Computed values

Formula & Space group & Method & Remark & Formation energy from the elements [eV/atom] \\
\hline
1T-palladium diselenide & P-3m1 & r2SCAN+rVV10 & - & -0.3 \\
Rb2AgNbO4 & I-42m & SevenNet-0+D3(BJ) (machine-learned potential) & - & -1.8 \\
La$_{9}$Rh$_{2}$Sn$_{3}$ & P-3m1 & PET-OMat-S (machine-learned potential) & - & -0.5 \\
Fe$_{3}$PtNi$_{2}$ & Cmmm & SCAN & doubtful: it includes the strain energy of another functional's geometry & -0.3 \\